Computed values

With HSE12s, we obtain for the (11-20) surface of CdS in R3m (10.3 Å film) an ionization potential of 6.7 eV. In experiments on CdS (P63mc), the ionisation energy is 7.21 eV.
Calculations on a (100)-oriented surface of BeS2Zn in Pmn2_1 (10.8 Å thin film) with SCAN yield an ionization potential of 6.6 eV.
Calculations on the (010) surface of AgInSeTe in Cc (4.4 Å film) with sX-LDA yield an ionization potential of 6.3 eV.
With HSE03, we obtain for the (001) surface of InRhO3 in Pnma (5.3 Å film) an ionization potential of 6.1 eV.
Calculations on the (101) surface of CsCuF3 in P4/mbm (8.4 Å film) with DFT-r2SCAN yield an ionization potential of 6.0 eV.
With HISS, we obtain for a (110)-oriented surface of As2CdGeRb in P-1 (12.5 Å thin film) an ionization potential of 4.1 eV.
With DFT-r2SCAN, we obtain for a (010)-oriented surface of Ba3F3N in P2_1/m (10.0 Å thin film) an ionization potential of 2.1 eV.
With DFT-HSE06, we obtain for a (101)-oriented surface of ordered Rb2S0.5Se0.5 in P4/mmm (9.0 Å thin film) an ionization potential of 3.5 eV.
With DFT-r2SCAN, we obtain for a (010)-oriented surface of AlAs2In2Sb in Cm (6.5 Å thin film) an ionization potential of 5.1 eV.
With DFT-PBEsol, we obtain for a (001)-oriented surface of BrLiO2Po in P2_1/m (21.5 Å thin film) an ionization potential of 5.8 eV.
Calculations on a (100)-oriented surface of Pb7Se6Te in C2/m (13.6 Å thin film) with DFT-PBEsol yield an ionization potential of 4.5 eV.
Calculations on a (110)-oriented surface of CsO in Cmce (13.3 Å thin film) with MS1 yield an ionization potential of 1.8 eV.